Simulation summary

CCSD(T)//ωB97X-D3(BJ) predicts that the abstraction reaction SiH3CH3 + OH → SiH2CH3 + H2O in the gas phase has a reaction enthalpy ΔHr (298 K) of -106.8 kJ mol⁻¹.

PBE0-D3(BJ)//ωB97X-D3(BJ) predicts that the gas-phase formation of Al(SiH3)Cl2 and SiH3Cl from AlCl3 and Si2H6 by silylation (remark: not checked against measurements) has a reaction enthalpy ΔHr (298 K) of 50.2 kJ mol⁻¹.

PBE0-D3(BJ)//ωB97X-D3(BJ) gives the gas-phase reaction Si(OCH3)3(CH2CH2CH3) + B(OH)(OSiH3)2 → Si(OCH3)2(CH2CH2CH3)(OB(OSiH3)2) + CH3OH (second reactant: a molecular model of boron's hydroxyl; surface modeled: silica) (remark: not checked against measurements) a reaction enthalpy ΔHr (298 K) of -10.4 kJ mol⁻¹.

ωB97M-V//PBE0-D3(BJ) gives the gas-phase reaction Rh(MeCp)(C2H4)2 + NH3 → Rh(NH2)(C2H4)2 + MeCpH (remark: not checked against measurements) a ΔrH(298 K) of 210.6 kJ mol⁻¹, a reaction Gibbs free energy at 298 K and 1 bar of 198 kJ mol⁻¹, a reaction Gibbs free energy at 500 K and 1 bar of 187 kJ mol⁻¹ and a reaction Gibbs free energy at 700 K and 1 bar of 177 kJ mol⁻¹.

ωB97M-V//ωB97X-D3(BJ) predicts that the gas-phase silylation Si(CH3)3(N(CH3)2) + Si2H6 → CH3Si(CH3)2SiH3 + SiH3N(CH3)2 (remark: not checked against measurements) has a reaction enthalpy ΔHr (298 K) of 16.5 kJ mol⁻¹, a reaction free energy ΔG at 100 °C and 1 bar of 11.5 kJ mol⁻¹, a reaction free energy ΔG at 200 °C and 1 bar of 10.1 kJ mol⁻¹, a reaction free energy ΔG at 300 °C and 1 bar of 8.8 kJ mol⁻¹ and a reaction free energy ΔG at 400 °C and 1 bar of 7.5 kJ mol⁻¹.

PBE0-D3(BJ)//ωB97X-D3(BJ) gives the exchange reaction MoCl4(g) + SiH2I2(g) → MoCl3I(g) + SiH2ClI(g) (remark: not checked against measurements) a reaction enthalpy ΔHr (298 K) of -19.7 kJ mol⁻¹.

r²SCAN+rVV10//PBE0-D3(BJ) predicts that the gas-phase reaction Al(dmap)(CH3)2 → Al(CH3N(CH3)CH2CH(CH2)O)(CH3) + CH4 (dmap: 1-dimethylamino-2-propoxide) (remark: not checked against measurements) has a heat of reaction, ΔH, at 298 K of 116.0 kJ mol⁻¹.

CCSD(T)//ωB97X-D3(BJ) gives gas-phase abstraction from SiBr4 by atomic hydrogen to form SiBr3 and HBr a reaction enthalpy ΔHr (298 K) of 6.0 kJ mol⁻¹.

r²SCAN-D4//ωB97X-D3(BJ) predicts that the homogeneous gas-phase protolytic reaction between TaF5 and H2O2 producing Ta(OOH)F4 and HF (remark: the same calculation in ωB97M-V missed its lab check on transition metals' reaction enthalpies) has a reaction enthalpy ΔHr (298 K) of 13.8 kJ mol⁻¹.

r²SCAN-D4//ωB97X-D3(BJ) gives the gas-phase reaction HfCpCl3 + SiF(OH)(OSiH3)2 → Hf(OSiF(OSiH3)2)Cl3 + CpH (second reactant: a molecular model of a silanol beside a fluoride; surface modeled: silica) (remark: not checked against measurements) a reaction enthalpy ΔHr (298 K) of 3.7 kJ mol⁻¹.

r²SCAN+rVV10//PBE0-D3(BJ) predicts that the gas-phase reaction NbH3Cp2 → NbH2(cyclo[CCHCHCHCH])Cp + H2 (remark: not checked against measurements) has a heat of reaction, ΔH, at 298 K of 251.6 kJ mol⁻¹.

PW6B95-D3(BJ)//ωB97X-D3(BJ) predicts that the gas-phase formation of W(SiH3)Cl4 and HCl from WCl5 and SiH4 by silylation (remark: not checked against measurements; strong spin-orbit coupling is left out) has a reaction enthalpy ΔHr (298 K) of 71.4 kJ mol⁻¹.

CCSD(T)//PBE0-D3(BJ) predicts that the gas-phase reaction Al(CH3CH2CH2CH2)(CH3)2 → Al(CH3) + CH3CH2CH2CH2CH3 (remark: not checked against measurements) has a heat of reaction, ΔH, at 298 K of 136.5 kJ mol⁻¹.

rev-vdW-DF2//PBE0-D3(BJ) predicts that the gas-phase reaction Al(C2H5)Cl2 → Al(C2H5)Cl + Cl (remark: not checked against measurements) has a heat of reaction, ΔH, at 298 K of 475.5 kJ mol⁻¹.

CCSD(T)//PBE0-D3(BJ) predicts that the gas-phase reaction WO2Br2 + NH3 → WO2Br(NH2) + HBr (remark: not checked against measurements) has a ΔrH(298 K) of 38.2 kJ mol⁻¹.

PBE0-D3(BJ) gives the gas-phase reaction ZrCl3(O2CH) → ZrHCl3 + CO2 (remark: not checked against measurements) a ΔrH(298 K) of 176.6 kJ mol⁻¹ and a reaction entropy ΔSr (298 K, 1 bar) of 142 J/(mol K).